{"formula": "hydroxylated monoclinic HfO2(-111) with 2.3 terminal OH, 2.3 bridging OH and 2.3 H2O per nm², with W(CO)6 adsorbed", "case": "coverage 0.76 per nm², intact", "xc": "RPBE-D3//r2SCAN+rVV10", "remark": "not checked against measurements", "E_slab+ads − E_slab − E_ads,free [eV]": -0.50}
{"formula": "W(110) with adsorbed WOCl", "xc": "optB88-vdW//rev-vdW-DF2", "remark": "the same calculation in rev-vdW-DF2 missed its lab check", "chemisorption or physisorption energy (negative if bound) [eV]": -6.56, "ΔE_form (ref. W(s), HCl(g), H2O(g), H2(g)) [eV]": -2.79}
{"formula": "Si2H6 adsorbed on Si(100)-(2×1) with one OH and one H per dimer, all OH on the same side of the row", "case": "coverage 0.85 per nm², intact", "xc": "r2SCAN+rVV10", "remark": "not checked against measurements; at best metastable, as a reacted form is lower in r2SCAN+rVV10", "E_slab+ads − E_slab − E_ads,free [eV]": -0.38}
{"formula": "H2O2 on clean Co(0001)", "case": "coverage 1.19 per nm², intact", "xc": "RPBE", "remark": "the same calculation in r2SCAN+rVV10 missed its lab check; at best metastable, as a reacted form is lower in r2SCAN+rVV10", "E_slab+ads − E_slab − E_ads,free [eV]": -0.10}
{"formula": "C2H4/freestanding 1L-MoS2 with V_S in the top S plane at a concentration of 1 per 16 sites of that plane", "case": "coverage 0.72 per nm², intact", "xc": "ωB97M-V//r2SCAN+rVV10", "remark": "not checked against measurements", "E_slab+ads − E_slab − E_ads,free [eV]": -0.30}
{"formula": "Mo(C6H6)2 on dehydrated amorphous SiO2 with strained, exposed Si and 1.4 free OH/nm²", "case": "coverage 0.69 per nm², intact", "xc": "RPBE-D3//r2SCAN+rVV10", "remark": "the same calculation in r2SCAN+rVV10 missed its lab check; one small patch, and a learned potential made the glass; the surface is metastable, as it has a lower form", "E_slab+ads − E_slab − E_ads,free [eV]": -1.01}
{"formula": "Hf(NEtMe)4 adsorbed on hydroxylated α-Al2O3(0001), with 15.3 bridging OH per nm²", "case": "coverage 0.73 per nm², intact", "xc": "r2SCAN+rVV10", "remark": "not checked against measurements", "E_slab+ads − E_slab − E_ads,free [eV]": -1.09}
{"formula": "adsorbed CH4 on clean NiAl(110)", "case": "coverage 1.08 per nm², intact", "xc": "rev-vdW-DF2", "remark": "the same calculation in r2SCAN+rVV10 missed its lab check", "E_slab+ads − E_slab − E_ads,free [eV]": -0.11}
{"formula": "HNMe2 adsorbed on a free monolayer of h-BN", "case": "coverage 0.74 per nm², intact", "xc": "ωB97M-V//r2SCAN+rVV10", "remark": "not checked against measurements", "E_slab+ads − E_slab − E_ads,free [eV]": -0.37}
{"formula": "CO2 adsorbed on Sc/Si-terminated ScSi(010) (axes c < a < b)", "xc": "optB88-vdW//rev-vdW-DF2", "remark": "the same calculation in rev-vdW-DF2 missed its lab check; the program warned about an electronic state", "chemisorption or physisorption energy (negative if bound) [eV]": -2.41, "formation energy taking H2O(g), CH4(g) and H2(g) as reference states [eV]": -0.54}
{"formula": "atomic O on bare beta-Mo2N(001)", "case": "coverage 0.69 per nm²", "xc": "rev-vdW-DF2", "remark": "the same calculation in r2SCAN+rVV10 missed its lab check; the surface is metastable, as it has a lower form", "E_slab+ads − E_slab − E_ads,free [eV]": -6.31, "adsorption energy using one-half the total energy of free O2 as the zero [eV]": -3.23}
{"formula": "adsorbed HI on Ni/Si-terminated NiSi(111)", "xc": "optB88-vdW//rev-vdW-DF2", "remark": "the same calculation in rev-vdW-DF2 missed its lab check; some starts fell apart, so it may be short-lived", "chemisorption or physisorption energy (negative if bound) [eV]": -0.42}
{"formula": "SiHCl3 on Si-terminated tetragonal WSi2(112)", "xc": "RPBE//rev-vdW-DF2", "remark": "the same calculation in rev-vdW-DF2 missed its lab check", "chemisorption or physisorption energy (negative if bound) [eV]": 0.22, "formation energy taking HCl(g), SiH4(g) and H2(g) as reference states [eV]": -1.92}
{"formula": "SiH3(NMe2) adsorbed on β-Si3N4(0001) with 6.0 F and 6.0 NH per nm²", "case": "coverage 0.67 per nm², intact", "xc": "r2SCAN+rVV10", "remark": "not checked against measurements", "E_slab+ads − E_slab − E_ads,free [eV]": -0.51}
{"formula": "H2O adsorbed on bare θ-TaN(0001), ending in Ta", "case": "coverage 1.12 per nm², intact", "xc": "rev-vdW-DF2", "remark": "the same calculation in r2SCAN+rVV10 missed its lab check; the surface is metastable, as it has a lower form; at best metastable, as a reacted form is lower in r2SCAN+rVV10", "E_slab+ads − E_slab − E_ads,free [eV]": -0.80}
{"formula": "adsorbed Al(CH3)I2 on Al/Sc-terminated Al3Sc(111)", "xc": "rev-vdW-DF2", "remark": "this method missed its lab check", "chemisorption or physisorption energy (negative if bound) [eV]": -2.22, "ΔE_form (ref. Al(s), CH4(g), HI(g), H2(g)) [eV]": -3.52}
{"formula": "ZnEt2 adsorbed on fluorinated bixbyite In2O3(111), with 10.1 F per nm²", "case": "coverage 0.56 per nm², intact", "xc": "r2SCAN+rVV10", "remark": "not checked against measurements; the gap nearly closes, so it's sensitive to the cell and method; one of several forms of this termination; at best metastable, as a reacted form is lower in r2SCAN+rVV10", "E_slab+ads − E_slab − E_ads,free [eV]": -1.49}
{"formula": "C2H2 on Ni-terminated δ-Ni2Si(100), axes b < a < c", "xc": "optB88-vdW//rev-vdW-DF2", "remark": "the same calculation in rev-vdW-DF2 missed its lab check", "chemisorption or physisorption energy (negative if bound) [eV]": -1.97, "energy of formation from CH4(g) and H2(g) [eV]": 2.46}
{"formula": "C2H6 adsorbed on hydroxylated hexagonal La2O3(0001), with 10.0 OH per nm²", "case": "coverage 0.83 per nm², intact", "xc": "rev-vdW-DF2//r2SCAN+rVV10", "remark": "not checked against measurements; one of several forms of this termination; the surface is metastable, as it has a lower form", "E_slab+ads − E_slab − E_ads,free [eV]": -0.25}
{"formula": "AsH3/H/Si0.5Ge0.5(100)-(2×1) with 1 ML H, i.e. one H per surface dimer atom", "case": "coverage 0.82 per nm², intact", "xc": "rev-vdW-DF2//r2SCAN+rVV10", "remark": "not checked against measurements; one random arrangement of the alloy", "E_slab+ads − E_slab − E_ads,free [eV]": -0.20}
{"formula": "NH3 adsorbed on (110)-oriented molybdenum after prior adsorption of 1.7 C₅H₅ groups per nm²", "case": "1.75 nm² cell", "xc": "rev-vdW-DF2", "remark": "this method missed its lab check on clean surfaces", "chemisorption or physisorption energy (negative if bound) [eV]": -0.92}
{"formula": "Ru(10-15) with adsorbed SiO", "xc": "r2SCAN+rVV10//rev-vdW-DF2", "remark": "the same calculation in rev-vdW-DF2 missed its lab check", "chemisorption or physisorption energy (negative if bound) [eV]": -4.82, "formation energy taking H2O(g), SiH4(g) and H2(g) as reference states [eV]": -3.06}
{"formula": "SiCl2I2 adsorbed on Si-terminated hexagonal MoSi2(10-11)", "xc": "rev-vdW-DF2", "remark": "this method missed its lab check", "chemisorption or physisorption energy (negative if bound) [eV]": -0.65, "E_form using HCl, SiH4, HI and H2 gases as references [eV]": -3.51}
{"formula": "SiCl2I2 on the Ru/Si-terminated CsCl-type RuSi(110) surface", "xc": "rev-vdW-DF2", "remark": "this method missed its lab check; some starts fell apart, so it may be short-lived", "chemisorption or physisorption energy (negative if bound) [eV]": -1.09, "E_form using HCl, SiH4, HI and H2 gases as references [eV]": -3.95}
{"formula": "CH3* on Cl-precovered Rh(111), 6.0 Cl nm⁻²", "case": "1.01 nm² cell", "xc": "optB88-vdW//rev-vdW-DF2", "remark": "the same calculation in rev-vdW-DF2 missed its lab check on clean surfaces", "chemisorption or physisorption energy (negative if bound) [eV]": -2.06, "change in adsorbate binding energy from the clean surface (positive = weakened, negative = strengthened) [eV]": -0.07}
{"formula": "AlMe2Cl adsorbed on a free monolayer of WSe2", "case": "coverage 0.66 per nm², intact", "xc": "ωB97M-V//r2SCAN+rVV10", "remark": "not checked against measurements; counts from the monomer, though the vapour can be largely dimers", "E_slab+ads − E_slab − E_ads,free [eV]": -0.65}
{"formula": "adsorbed (CH3)3In on a bare In0.5Ga0.5As(110) surface", "case": "coverage 0.69 per nm², intact", "xc": "ωB97M-V//r2SCAN+rVV10", "remark": "the same calculation in r2SCAN+rVV10 missed its lab check; partly dissociated, with a bond stretched by over 18%; the alloy is an ordered stand-in", "E_slab+ads − E_slab − E_ads,free [eV]": -1.48}
{"formula": "acetylacetone (enol) adsorbed on bare rutile SnO2(110)", "case": "coverage 0.78 per nm², intact", "xc": "ωB97M-V//r2SCAN+rVV10", "remark": "depends on the slab's thickness; at best metastable, as a reacted form is lower in r2SCAN+rVV10", "E_slab+ads − E_slab − E_ads,free [eV]": -2.37}
{"formula": "AlMeCl2 adsorbed on bare CoSi2(111), ending in a Si-Co-Si trilayer", "case": "coverage 0.91 per nm², intact", "xc": "r2SCAN+rVV10", "remark": "not checked against measurements; counts from the monomer, though the vapour can be largely dimers; at best metastable, as a reacted form is lower in r2SCAN+rVV10", "E_slab+ads − E_slab − E_ads,free [eV]": -1.74}
{"formula": "CH4 on hydroxylated wurtzite ZnO (10-10) with 3.0 on-top OH, 3.0 bridging OH and 3.0 co-adsorbed H2O molecules per nm²", "case": "coverage 0.75 per nm², intact", "xc": "r2SCAN+rVV10", "remark": "not checked against measurements", "E_slab+ads − E_slab − E_ads,free [eV]": -0.22}
{"formula": "MoOCl4/hydroxylated anatase TiO2(001), terminal OH density 4.7 nm⁻²", "case": "coverage 0.78 per nm², intact", "xc": "rev-vdW-DF2//r2SCAN+rVV10", "remark": "not checked against measurements; the real surface's reconstruction is left out", "E_slab+ads − E_slab − E_ads,free [eV]": -0.90}
{"formula": "Al[CH3CH(CH2)CH3]3 adsorbed on RuAl(100) terminated by a layer of Al atoms", "xc": "RPBE//rev-vdW-DF2", "remark": "the same calculation in rev-vdW-DF2 missed its lab check", "chemisorption or physisorption energy (negative if bound) [eV]": 0.35, "formation energy relative to Al(s), CH4(g) and H2(g) [eV]": 10.00}